crystal & system & method & remark & energy of the vertical -1 → -2 charge transition level measured from the valence band edge of amorphous HfO2 [eV] & E(q = -2, geometry of q = -1) − E(q = -2, relaxed geometry) [eV] & ΔQ (-1/-2) [amu^½ Å] \\
\hline
O_i point defect near the interface of a-HfO2 on a-Al2O3 & 4.9 Å from interface 1 in a-Al2O3, coordinated by 2 Al and 1 O in the 0 charge state and by 3 Al in the -2 charge state & HSE06 & one site in one model; a metastable level; the defect moves or rebonds away from this site; not converged with the cell's size; its depth differs with its charge; this method missed its lab check; includes rebonding & 3.80 & 1.94 & 4.6 \\